Relaxed structures from a DFT study of these cases:
- Pt on Si's site with added H near the interface of HfO2/SiO2 on Si0.75Ge0.25(001) strained to Si
- Pt on Si's site near the interface of HfO2/SiO2 on Si0.75Ge0.25(001) strained to Si

They can include metastable forms and reference structures, such as a clean host or a free molecule. Learned potentials proposed many of the starting structures, and made any amorphous part.

A periodic cell (Ge22H4Hf33O130PtSi99, charge -4), relaxed in r2SCAN:
289
Lattice="10.8885 0 0 0 10.8885 0 1.0626 -0.3853 38.1647" pbc="T T T"
O 2.844 2.773 0.09
O 8.308 8.138 0.142
Si 4.048 3.874 0.228
Si 9.477 9.271 0.213
Si 1.601 1.75 0.343
Si 2.001 7.059 0.294
Si 4.073 9.393 0.296
Si 7.203 6.981 0.418
Si 7.5 1.8 0.491
Si 9.144 3.571 0.499
Si 0.246 8.137 1.502
Ge 2.833 0.061 1.558
Si 8.514 0.054 1.644
Si 5.677 2.781 1.601
Si 3.068 5.511 1.645
Ge 5.589 8.183 1.646
Ge 8.303 5.39 1.748
Ge 0.07 2.755 1.778
Si 4.299 1.394 2.944
Ge 1.559 4.217 3.01
Si 9.81 6.796 2.971
Si 1.518 9.521 2.977
Ge 7.019 9.622 2.983
Si 6.91 4.084 3.139
Si 4.332 6.805 3.12
Si 9.763 1.294 3.185
Si 5.617 0.064 4.378
Ge 2.931 2.74 4.373
Si 8.343 2.715 4.437
Si 0.202 5.515 4.444
Si 2.909 8.201 4.377
Ge 8.404 8.165 4.359
Si 5.644 5.461 4.517
Si 0.254 10.841 4.477
Si 1.576 1.369 5.811
Si 6.981 1.374 5.777
Si 4.254 4.107 5.808
Si 9.734 4.101 5.782
Si 7.038 6.82 5.813
Si 1.565 6.858 5.772
Si 9.74 9.524 5.795
Si 4.28 9.57 5.753
Si 5.651 8.204 7.122
Si 2.956 0.044 7.167
Ge 8.365 0.011 7.168
Ge 5.613 2.723 7.168
Si 11.085 2.735 7.171
Ge 2.894 5.483 7.187
Si 8.411 5.476 7.172
Ge 11.069 8.152 7.194
Si 4.31 6.871 8.52
Si 7.005 9.501 8.543
Si 4.28 1.359 8.589
Si 9.726 1.398 8.574
Si 1.535 4.087 8.573
Ge 7.006 4.14 8.552
Si 9.724 6.794 8.619
Ge 1.559 9.582 8.57
Si 5.676 -0.024 9.896
Si 2.999 2.824 9.922
Si 5.63 5.535 9.899
Si 11.058 0.042 9.954
Ge 8.271 2.671 10.008
Si 11.068 5.416 9.977
Ge 2.944 8.17 9.981
Si 8.365 8.192 9.959
Si 1.619 1.41 11.177
Si 4.509 4.074 11.306
Si 9.649 4.1 11.322
Si 6.997 6.829 11.302
Si 4.359 9.56 11.307
Si 6.768 1.369 11.408
Si 1.562 6.764 11.351
Si 9.678 9.582 11.373
Ge 3.025 0.129 12.592
Ge 11.058 2.658 12.552
Si 3.072 5.456 12.664
Si 11.087 8.179 12.712
Si 8.244 0.048 12.8
Pt 5.658 2.771 12.841
Ge 8.301 5.475 12.759
Ge 5.682 8.183 12.759
Ge 1.62 4.043 13.871
Si 1.649 9.587 13.86
Si 9.732 1.343 14.072
Si 9.749 6.849 14.099
Si 4.441 1.286 14.15
Si 6.934 4.149 14.226
Si 4.252 6.856 14.182
Ge 7.02 9.54 14.367
Si 2.698 2.445 15.224
Si 10.975 5.21 15.22
Si 0.538 0.169 15.28
Si 8.702 3.042 15.325
Si 3.227 8.689 15.339
Si 5.899 5.808 15.51
Si 4.998 10.32 15.475
O 1.555 1.373 15.73
Si 8.271 7.879 15.653
O 9.895 4.094 15.817
O 7.016 6.903 16.001
H 0.857 5.825 16.324
O 3.051 3.309 16.566
O 8.181 2.237 16.662
O 11.189 10.226 16.69
O 2.424 8.559 16.805
O 5.129 5.445 16.912
H 5.269 10.636 16.91
O 8.941 8.123 17.145
Si 1.276 9.34 17.66
Si 2.594 3.385 18.109
O 6.478 3.57 18.105
Si 7.862 2.731 18.162
O 10.048 5.924 18.152
O 1.073 3.984 18.253
Si 5.313 4.677 18.307
Si 9.798 7.511 18.384
O 11.225 8.269 18.429
O 2.685 1.904 18.721
O 9.228 3.481 18.664
O 3.823 4.218 18.794
Si 10.504 4.504 18.811
O 2.004 10.262 18.773
O 7.482 1.48 19.088
O 5.917 5.603 19.492
Si 2.082 0.738 19.642
O 9.013 7.717 19.813
O 0.569 1.227 20.006
O 6.667 10.049 20.088
Si 7.551 0.503 20.361
O 10.7 4.75 20.385
O 9.145 0.197 20.552
O 2.945 0.556 20.985
Si 6.34 5.195 21.005
Si 10.399 0.984 21.179
O 7.787 4.52 21.225
Si 9.182 7.965 21.416
O 4.097 8.153 21.384
Hf 5.928 8.828 21.443
O 5.26 4.123 21.602
O 7.094 1.177 21.745
O 3.214 5.716 21.732
O 6.324 6.64 21.757
O 10.36 8.908 21.797
O 10.016 2.375 21.997
Hf 9.662 4.426 21.97
O 1.627 7.726 22.248
O 7.83 8.529 22.201
O 2.803 3.131 22.29
Si 3.839 4.354 22.313
O 9.31 6.544 22.257
Si 3.129 7.236 22.306
O 11.059 0.247 22.463
O 5.315 10.24 22.737
Hf 3.168 0.959 22.908
O 11.232 4.76 23.268
Hf 0.776 9.195 23.27
O 2.642 9.953 23.448
Hf 7.562 6.666 23.523
Hf 6.598 0.884 23.642
O 4.874 1.947 23.669
O 1.599 1.767 23.868
O 3.62 7.251 23.908
O 3.8 4.586 23.98
O 6.417 5.037 23.988
Hf 10.435 1.511 24.076
O 8.401 2.016 24.128
O 8.81 4.851 24.107
Hf 1.818 3.792 24.263
O 5.986 7.683 24.361
Hf 4.618 9.292 24.558
Hf 10.399 6.006 24.838
O 11.459 7.801 24.781
O 8.773 7.436 24.948
O 6.522 10.195 24.928
O 10.662 10.612 24.901
Hf 4.971 5.965 25.098
O 3.78 0.343 25.24
Hf 7.442 3.616 25.165
O 10.985 3.023 25.382
O 1.36 5.44 25.537
O 6.515 1.734 25.639
Hf 4.483 2.241 25.81
O 2.662 3.049 26.029
O 3.368 8.664 26.035
O 5.53 4.051 26.112
Hf 1.971 7.249 26.27
O 6.705 6.269 26.478
O 3.686 6.064 26.657
O 8.61 9.732 26.704
O 9.886 6.008 26.763
Hf 8.322 7.619 26.942
Hf 10.472 10.412 26.935
Hf 6.584 10.606 26.892
O 1.539 0.759 27.074
O 7.972 3.742 27.053
O 1.159 9.069 27.123
Hf 3.121 10.383 27.067
O 9.959 1.454 27.202
Hf 0.945 2.665 27.272
O 4.682 1.105 27.523
O 6.662 8.714 27.772
Hf 6.503 4.951 28.02
O 7.24 1.123 28.321
O 1.807 6.797 28.289
O 9.923 7.899 28.271
O 10.378 3.876 28.367
Hf 8.838 2.464 28.498
O 2.236 3.742 28.487
Hf 3.379 5.432 28.642
O 4.876 3.778 28.683
O 8.046 6.098 28.716
Hf 9.98 5.826 28.894
O 5.187 6.43 28.986
O 2.76 9.643 29.051
O 10.565 10.325 29.069
Hf 11.661 8.509 29.168
Hf 5.575 1.913 29.277
O 7.269 3.448 29.548
Hf 5.778 8.335 29.509
O 0.904 1.848 29.567
O 5.386 10.46 29.738
O 3.737 1.491 30.086
O 11.024 6.925 30.346
O 9.23 1.861 30.429
Hf 2.35 2.941 30.357
O 2.879 5.111 30.543
O 7.354 8.156 30.566
Hf 10.859 0.485 30.745
Hf 3.606 10.344 30.659
O 9.52 4.627 30.932
O 4.436 8.485 31.089
O 0.88 9.36 31.085
O 5.834 2.513 31.398
Hf 7.895 3.225 31.51
O 1.946 0.839 31.778
O 1.051 3.68 31.827
Si 10.563 4.477 32.139
Si 7.682 8.403 32.117
O 3.487 3.375 32.248
O 7.078 4.93 32.239
Hf 11.134 7.846 32.296
O 2.377 7.205 32.423
O 9.143 7.863 32.425
O 9.857 0.107 32.471
O 7.429 9.961 32.466
Hf 2.49 5.174 32.597
Si 4.826 2.6 32.668
O 7.779 1.719 32.81
O 11.212 5.79 32.817
O 3.22 9.831 32.886
O 6.488 7.593 32.967
Si 8.376 0.255 33.078
O 4.261 1.124 33.083
O 4.721 5.932 33.101
Hf 4.049 7.943 33.097
Si 2.753 0.467 33.151
O 9.772 3.554 33.255
Si 6.368 5.93 33.251
O 5.429 3.322 34.013
O 11.199 8.703 34.11
O 1.927 0.772 34.477
O 2.436 5.178 34.578
O 8.221 0.052 34.707
O 7.18 5.815 34.673
Si 9.976 3.414 34.898
O 3.414 7.598 34.983
O 11.502 2.868 35.254
O 8.787 2.485 35.45
O 9.259 7.444 35.423
O 3.477 2.542 35.508
Si 5.101 2.802 35.532
O 9.628 4.889 35.456
Si 10.761 8.115 35.529
Si 1.953 1.946 35.597
Si 8.48 6.04 35.627
Si 2.443 6.431 35.591
Si 7.787 1.226 35.72
O 6.178 1.57 35.691
O 11.823 6.955 35.907
O 5.433 3.799 36.786
O 10.81 9.194 36.781
O 1.863 1.247 37.06
O 2.857 5.854 37.066
O 7.858 5.974 37.13
O 8.111 0.744 37.222
H 5.788 9.579 37.252
H 10.712 3.629 37.353
O 4.02 7.913 37.98

A periodic cell (Ge22H4Hf33O130PtSi99, charge -3, net moment 1 μB), relaxed in r2SCAN:
289
Lattice="10.8885 0 0 0 10.8885 0 1.0626 -0.3853 38.1647" pbc="T T T"
O 2.839 2.777 0.064
O 8.305 8.141 0.113
Si 4.043 3.877 0.225
Si 9.469 9.279 0.203
Si 1.595 1.758 0.337
Si 1.994 7.069 0.298
Si 4.066 9.398 0.288
Si 7.199 6.989 0.409
Si 7.495 1.808 0.49
Si 9.137 3.577 0.492
Ge 2.826 0.067 1.55
Si 0.237 8.148 1.498
Si 8.506 0.058 1.637
Si 5.669 2.785 1.597
Si 3.062 5.515 1.64
Ge 5.584 8.19 1.637
Ge 8.297 5.398 1.739
Ge 0.065 2.763 1.771
Si 4.291 1.397 2.939
Ge 1.554 4.221 3.006
Si 9.803 6.803 2.966
Si 1.511 9.529 2.972
Ge 7.013 9.626 2.978
Si 6.905 4.091 3.131
Si 4.328 6.811 3.113
Si 9.758 1.299 3.177
Si 5.61 0.067 4.373
Ge 2.924 2.744 4.369
Si 8.337 2.72 4.43
Si 0.196 5.521 4.438
Si 2.903 8.206 4.37
Ge 8.396 8.17 4.355
Si 0.247 -0.041 4.472
Si 5.638 5.467 4.512
Si 4.274 9.573 5.748
Si 1.569 1.373 5.808
Si 6.974 1.378 5.77
Si 4.248 4.111 5.801
Si 9.727 4.105 5.776
Si 7.031 6.825 5.81
Si 1.56 6.862 5.767
Si 9.733 9.528 5.789
Si 5.644 8.209 7.121
Si 2.948 0.046 7.162
Ge 8.357 0.014 7.163
Ge 5.607 2.726 7.163
Si 11.077 2.739 7.166
Ge 2.889 5.486 7.18
Si 8.405 5.481 7.167
Ge 11.062 8.156 7.189
Ge 7 4.143 8.546
Si 4.303 6.872 8.516
Si 6.998 9.507 8.541
Si 4.272 1.362 8.583
Si 9.719 1.399 8.569
Si 1.529 4.09 8.566
Si 9.718 6.798 8.615
Ge 1.552 9.585 8.566
Si 5.667 -0.018 9.895
Si 2.989 2.824 9.916
Si 5.622 5.534 9.896
Si 11.049 0.043 9.95
Ge 8.266 2.675 10.002
Si 11.064 5.42 9.971
Ge 2.937 8.17 9.975
Si 8.357 8.194 9.956
Si 1.611 1.41 11.174
Si 4.501 4.067 11.3
Si 9.646 4.103 11.313
Si 1.556 6.765 11.348
Si 6.99 6.828 11.299
Si 4.35 9.562 11.301
Si 6.763 1.379 11.405
Si 9.669 9.583 11.372
Ge 11.052 2.661 12.548
Ge 3.013 0.126 12.588
Si 3.066 5.452 12.66
Si 11.079 8.179 12.711
Si 8.236 0.054 12.799
Pt 5.652 2.774 12.844
Ge 8.3 5.474 12.751
Ge 5.674 8.185 12.752
Ge 1.613 4.043 13.872
Si 1.641 9.584 13.861
Si 4.432 1.281 14.14
Si 9.728 1.347 14.071
Si 9.742 6.847 14.098
Si 6.944 4.145 14.22
Si 4.247 6.854 14.175
Ge 7.01 9.542 14.36
Si 2.692 2.437 15.213
Si 10.969 5.209 15.221
Si 0.533 0.173 15.276
Si 8.707 3.044 15.332
Si 3.223 8.686 15.335
Si 5.902 5.805 15.488
Si 4.989 10.32 15.47
Si 8.257 7.879 15.641
O 1.55 1.372 15.743
O 9.897 4.093 15.844
O 7.005 6.903 16.011
H 0.848 5.831 16.326
O 3.058 3.296 16.564
O 8.187 2.232 16.675
O 11.179 10.232 16.695
O 2.422 8.559 16.813
O 5.131 5.418 16.891
H 5.256 10.636 16.908
O 8.927 8.127 17.143
Si 1.266 9.34 17.65
Si 2.588 3.385 18.095
O 6.455 3.529 18.127
Si 7.86 2.721 18.168
O 1.064 3.977 18.245
O 10.035 5.93 18.172
Si 5.303 4.654 18.28
Si 9.788 7.52 18.371
O 11.215 8.275 18.437
O 2.682 1.911 18.735
O 9.214 3.487 18.687
O 3.81 4.225 18.792
Si 10.499 4.501 18.798
O 1.99 10.256 18.784
O 7.498 1.478 19.121
O 5.922 5.586 19.463
Si 2.068 0.74 19.631
O 9.002 7.738 19.813
O 0.562 1.239 20.019
O 6.674 10.053 20.136
Si 7.549 0.523 20.404
O 10.722 4.742 20.381
O 9.139 0.207 20.616
O 2.932 0.545 20.984
Si 6.371 5.169 20.96
Si 10.406 1 21.2
O 7.812 4.502 21.23
Si 9.182 7.969 21.407
Hf 5.992 8.777 21.454
O 5.272 4.129 21.587
O 6.375 6.63 21.687
O 7.092 1.19 21.796
O 3.234 5.727 21.825
O 10.339 8.93 21.813
O 10.038 2.386 22.04
Hf 9.698 4.435 21.965
O 4.143 8.197 22.005
O 9.304 6.548 22.244
O 7.836 8.543 22.224
O 2.824 3.121 22.284
Si 3.874 4.331 22.336
O 1.552 7.687 22.31
O 11.091 0.265 22.477
Si 3.015 7.162 22.521
O 5.39 10.244 22.716
Hf 3.138 1.007 22.88
O 11.264 4.786 23.284
Hf 0.708 9.222 23.299
O 2.611 9.947 23.447
Hf 7.564 6.605 23.504
Hf 6.581 0.818 23.682
O 4.87 1.901 23.671
O 1.612 1.786 23.891
O 3.838 4.54 24.002
O 6.445 4.971 23.983
Hf 10.442 1.519 24.104
O 8.84 4.84 24.11
O 8.419 1.961 24.163
O 3.35 7.166 24.185
O 5.869 7.584 24.209
Hf 1.823 3.811 24.308
Hf 4.449 9.177 24.299
O 11.455 7.823 24.826
Hf 10.415 6.019 24.868
O 8.735 7.437 24.927
O 10.665 10.591 24.889
O 6.277 10.106 25.009
Hf 5.02 5.897 25.147
Hf 7.486 3.577 25.171
O 3.79 0.272 25.265
O 10.995 3.037 25.401
O 6.529 1.678 25.643
O 1.373 5.463 25.578
Hf 4.497 2.22 25.812
O 2.679 3.028 26.043
O 5.566 3.998 26.117
Hf 2.128 7.291 26.183
O 3.679 8.694 26.156
O 6.708 6.251 26.46
O 3.736 5.988 26.669
O 8.605 9.76 26.688
O 9.826 5.97 26.751
Hf 8.323 7.616 26.934
Hf 10.511 10.389 26.946
Hf 6.666 10.605 26.927
O 1.522 0.753 27.063
O 7.988 3.737 27.058
O 1.298 9.104 27.053
Hf 3.118 10.423 27.096
O 9.958 1.43 27.194
Hf 0.957 2.667 27.307
O 4.639 1.135 27.536
O 6.665 8.692 27.747
Hf 6.525 4.947 28.047
O 1.913 6.862 28.234
O 10.003 7.927 28.162
O 7.242 1.136 28.319
O 10.388 3.88 28.359
Hf 8.862 2.459 28.508
O 2.247 3.761 28.485
O 4.9 3.786 28.696
Hf 3.398 5.449 28.661
O 8.057 6.142 28.709
Hf 9.987 5.831 28.873
O 5.214 6.436 28.99
O 10.614 10.317 29.039
Hf 0.84 8.502 29.141
O 2.767 9.693 29.078
Hf 5.58 1.927 29.31
O 0.914 1.854 29.538
O 7.296 3.458 29.547
Hf 5.764 8.362 29.502
O 5.409 10.505 29.766
O 3.738 1.521 30.09
O 11.054 6.927 30.281
O 9.252 1.854 30.419
Hf 2.346 2.96 30.364
O 2.869 5.116 30.546
O 7.352 8.191 30.534
Hf 10.884 0.474 30.74
Hf 3.628 10.377 30.69
O 9.535 4.638 30.901
O 4.433 8.501 31.075
O 0.882 9.351 31.062
O 5.845 2.522 31.394
Hf 7.915 3.234 31.526
O 1.941 0.841 31.768
O 1.049 3.673 31.833
Si 10.566 4.485 32.122
Si 7.686 8.402 32.093
O 3.492 3.383 32.238
O 7.075 4.931 32.223
Hf 11.138 7.854 32.29
O 9.867 0.096 32.447
O 2.381 7.21 32.412
O 9.147 7.844 32.369
O 7.443 9.953 32.463
Hf 2.496 5.18 32.612
Si 4.828 2.604 32.664
O 7.791 1.708 32.785
O 11.218 5.8 32.787
O 6.489 7.589 32.932
O 3.21 9.835 32.881
O 4.256 1.119 33.042
Si 8.39 0.247 33.073
O 4.717 5.935 33.09
Hf 4.048 7.946 33.102
Si 2.743 0.472 33.152
O 9.748 3.573 33.227
Si 6.367 5.931 33.239
O 5.433 3.319 34.004
O 11.181 8.713 34.087
O 1.917 0.779 34.469
O 2.43 5.187 34.579
O 8.236 0.058 34.698
O 7.174 5.822 34.657
Si 9.965 3.426 34.882
O 3.409 7.601 34.971
O 11.494 2.879 35.218
O 8.772 2.497 35.419
O 9.624 4.904 35.426
O 9.246 7.457 35.392
O 3.474 2.545 35.477
Si 5.1 2.801 35.529
Si 10.745 8.13 35.517
Si 1.945 1.959 35.59
Si 8.473 6.051 35.617
Si 2.433 6.441 35.597
Si 7.787 1.231 35.713
O 6.175 1.563 35.668
O 11.81 6.967 35.877
O 5.433 3.798 36.776
O 10.802 9.206 36.764
O 1.851 1.266 37.048
O 2.838 5.866 37.065
O 7.855 5.981 37.115
O 8.114 0.758 37.211
H 5.779 9.583 37.241
H 10.694 3.623 37.335
O 4.015 7.917 37.966

A periodic cell (Ge22H4Hf33O130PtSi99, charge -2), relaxed in r2SCAN:
289
Lattice="10.8885 0 0 0 10.8885 0 1.0626 -0.3853 38.1647" pbc="T T T"
O 2.837 2.77 0.035
O 8.308 8.135 0.088
Si 4.04 3.87 0.219
Si 9.468 9.275 0.202
Si 1.594 1.754 0.329
Si 1.992 7.066 0.302
Si 4.063 9.392 0.281
Si 7.2 6.987 0.405
Si 7.495 1.806 0.49
Si 9.136 3.575 0.485
Ge 2.824 0.062 1.543
Si 0.236 8.146 1.498
Si 8.504 0.054 1.634
Si 5.667 2.781 1.594
Si 3.062 5.509 1.637
Ge 5.584 8.188 1.63
Ge 8.298 5.396 1.733
Ge 0.066 2.762 1.762
Si 4.289 1.392 2.936
Ge 1.554 4.216 3.004
Si 9.803 6.799 2.964
Si 1.512 9.527 2.971
Ge 7.013 9.62 2.976
Si 6.905 4.089 3.127
Si 4.331 6.807 3.108
Si 9.76 1.297 3.171
Si 5.61 0.063 4.37
Ge 2.926 2.74 4.367
Si 8.338 2.717 4.425
Si 0.197 5.518 4.436
Si 2.905 8.202 4.366
Ge 8.398 8.167 4.354
Si 0.248 -0.042 4.47
Si 5.641 5.465 4.51
Si 4.276 9.569 5.747
Si 1.571 1.371 5.807
Si 6.976 1.376 5.766
Si 4.251 4.109 5.799
Si 9.728 4.102 5.774
Si 7.033 6.824 5.811
Si 1.562 6.86 5.764
Si 9.735 9.527 5.788
Si 5.647 8.207 7.123
Si 2.951 0.043 7.161
Ge 8.359 0.012 7.162
Ge 5.611 2.724 7.16
Si 11.08 2.738 7.164
Ge 2.892 5.484 7.178
Si 8.409 5.48 7.166
Ge 11.065 8.155 7.187
Ge 7.005 4.141 8.544
Si 4.307 6.868 8.517
Si 7 9.508 8.544
Si 4.276 1.361 8.58
Si 9.724 1.396 8.566
Si 1.53 4.091 8.564
Si 9.721 6.798 8.615
Ge 1.556 9.582 8.566
Si 5.67 -0.013 9.898
Si 2.987 2.82 9.911
Si 5.626 5.528 9.898
Si 11.053 0.041 9.951
Ge 8.278 2.677 9.998
Si 11.07 5.422 9.972
Ge 2.943 8.17 9.976
Si 8.36 8.193 9.959
Si 1.613 1.407 11.176
Si 4.496 4.06 11.296
Si 9.656 4.102 11.315
Si 6.993 6.825 11.3
Si 4.354 9.563 11.303
Si 6.777 1.387 11.402
Si 1.564 6.766 11.351
Si 9.674 9.583 11.374
Ge 3.016 0.125 12.592
Ge 11.062 2.663 12.553
Si 3.072 5.452 12.667
Ge 8.305 5.47 12.75
Si 11.087 8.181 12.715
Si 8.245 0.059 12.804
Pt 5.66 2.778 12.845
Ge 5.679 8.187 12.754
Ge 1.621 4.044 13.882
Si 1.646 9.586 13.875
Si 4.436 1.286 14.14
Si 9.739 1.349 14.078
Si 9.747 6.844 14.097
Si 6.956 4.141 14.228
Si 4.253 6.859 14.18
Ge 7.016 9.544 14.36
Si 2.701 2.437 15.221
Si 10.978 5.214 15.226
Si 0.541 0.178 15.291
Si 8.724 3.05 15.336
Si 3.234 8.693 15.347
Si 5.909 5.808 15.487
Si 5.001 10.327 15.473
Si 8.262 7.879 15.636
O 1.56 1.376 15.76
O 9.911 4.098 15.865
O 7.016 6.9 16.019
H 0.857 5.841 16.33
O 3.081 3.281 16.581
O 8.203 2.24 16.684
O 11.193 10.245 16.72
O 2.44 8.575 16.836
O 5.136 5.426 16.896
H 5.269 10.646 16.911
O 8.938 8.128 17.142
Si 1.278 9.349 17.667
Si 2.607 3.38 18.107
O 6.476 3.55 18.143
Si 7.874 2.734 18.168
O 10.048 5.931 18.18
O 1.081 3.972 18.258
Si 5.311 4.663 18.28
Si 9.8 7.522 18.363
O 11.223 8.281 18.453
O 9.228 3.488 18.714
O 2.7 1.915 18.775
O 3.825 4.227 18.807
Si 10.516 4.502 18.793
O 1.995 10.255 18.824
O 7.499 1.491 19.124
O 5.925 5.596 19.474
Si 2.075 0.743 19.658
O 9.002 7.73 19.812
O 0.565 1.249 20.037
O 6.676 10.068 20.146
Si 7.542 0.546 20.405
O 10.742 4.751 20.383
O 9.127 0.23 20.647
O 2.919 0.558 21.033
Si 6.373 5.176 20.964
Si 10.404 1.017 21.209
O 7.822 4.535 21.265
Si 9.191 7.976 21.395
Hf 6 8.777 21.441
O 5.28 4.137 21.606
O 6.363 6.64 21.697
O 7.064 1.216 21.795
O 3.246 5.745 21.831
O 10.342 8.948 21.795
Hf 9.723 4.456 21.959
O 10.043 2.403 22.059
O 4.151 8.219 22.071
O 7.839 8.545 22.22
O 2.833 3.134 22.327
Si 3.88 4.348 22.348
O 9.328 6.569 22.262
O 1.547 7.69 22.315
O 11.079 0.277 22.493
Si 3.009 7.172 22.535
O 5.415 10.244 22.724
Hf 3.13 1.02 22.927
O 11.282 4.8 23.309
Hf 0.695 9.228 23.291
Hf 7.571 6.607 23.488
O 2.592 9.944 23.454
Hf 6.576 0.835 23.672
O 4.894 1.932 23.725
O 1.59 1.805 23.908
O 3.835 4.575 24.012
O 6.458 4.98 23.989
Hf 10.433 1.533 24.102
O 8.85 4.85 24.126
O 8.406 1.966 24.162
O 3.336 7.184 24.212
O 5.874 7.586 24.225
Hf 1.838 3.817 24.331
Hf 4.445 9.172 24.273
O 11.455 7.821 24.825
Hf 10.419 6.024 24.882
O 8.717 7.44 24.946
O 10.628 10.595 24.889
O 6.215 10.131 25.045
Hf 5.03 5.902 25.148
O 3.714 0.322 25.225
Hf 7.499 3.588 25.169
O 10.989 3.058 25.418
O 1.368 5.469 25.625
O 6.571 1.657 25.693
Hf 4.528 2.182 25.856
O 2.707 3.003 26.065
O 5.581 3.994 26.106
Hf 2.149 7.304 26.167
O 3.708 8.756 26.185
O 6.69 6.259 26.49
O 3.748 6.006 26.67
O 8.596 9.759 26.678
O 9.783 5.986 26.763
Hf 6.808 -0.252 26.903
Hf 8.289 7.574 26.935
Hf 10.515 10.407 26.941
O 1.45 0.761 27.008
O 1.275 9.109 27.026
O 7.99 3.743 27.065
Hf 3.02 10.461 27.055
O 9.918 1.438 27.193
Hf 0.933 2.701 27.309
O 4.69 0.89 27.51
O 6.485 8.809 27.711
Hf 6.502 4.901 28.05
O 1.937 6.893 28.229
O 9.966 7.936 28.174
O 7.26 1.123 28.344
O 10.383 3.901 28.354
Hf 8.87 2.483 28.531
O 2.227 3.783 28.477
O 4.889 3.678 28.637
Hf 3.375 5.458 28.653
O 8.017 6.157 28.706
Hf 9.949 5.843 28.9
O 5.216 6.385 29.005
O 2.764 9.708 29.026
O 10.611 10.322 29.029
Hf 0.825 8.499 29.132
Hf 5.586 1.87 29.35
O 0.914 1.855 29.502
Hf 5.753 8.322 29.538
O 7.29 3.455 29.556
O 5.403 10.481 29.818
O 3.716 1.497 30.043
O 11.059 6.923 30.265
O 9.27 1.869 30.426
Hf 2.346 2.96 30.352
O 2.889 5.104 30.538
O 7.37 8.193 30.515
Hf 10.89 0.477 30.737
Hf 3.599 10.355 30.676
O 9.527 4.653 30.883
O 4.393 8.462 31.041
O 0.904 9.347 31.042
O 5.837 2.494 31.386
Hf 7.917 3.231 31.547
O 1.936 0.841 31.75
O 1.04 3.671 31.805
Si 10.561 4.488 32.105
Si 7.698 8.388 32.085
O 3.488 3.366 32.22
O 7.058 4.919 32.212
O 9.159 7.825 32.344
Hf 11.152 7.855 32.299
O 9.867 0.081 32.426
O 2.378 7.198 32.409
O 7.452 9.936 32.456
Hf 2.497 5.168 32.617
Si 4.82 2.587 32.663
O 7.788 1.687 32.767
O 11.22 5.797 32.771
O 6.486 7.577 32.899
O 3.196 9.822 32.851
O 4.25 1.098 33.019
Si 8.393 0.232 33.072
Si 2.734 0.462 33.141
O 4.71 5.93 33.084
Hf 4.038 7.936 33.114
O 9.733 3.573 33.198
Si 6.36 5.923 33.236
O 5.43 3.306 33.991
O 11.175 8.717 34.078
O 1.907 0.768 34.453
O 2.43 5.181 34.572
O 7.171 5.823 34.643
O 8.242 0.05 34.69
Si 9.959 3.421 34.868
O 3.399 7.591 34.961
O 11.49 2.872 35.182
O 3.469 2.533 35.446
O 8.762 2.492 35.386
O 9.62 4.904 35.395
O 9.24 7.457 35.368
Si 5.097 2.788 35.526
Si 10.736 8.131 35.516
O 6.172 1.549 35.645
Si 1.939 1.951 35.579
Si 8.472 6.05 35.611
Si 2.422 6.431 35.601
Si 7.785 1.224 35.709
O 11.798 6.958 35.846
O 5.432 3.789 36.761
O 10.805 9.202 36.756
O 1.846 1.263 37.034
O 2.825 5.862 37.063
O 7.858 5.976 37.104
O 8.118 0.761 37.202
H 5.773 9.575 37.23
H 10.68 3.61 37.318
O 4.013 7.907 37.951
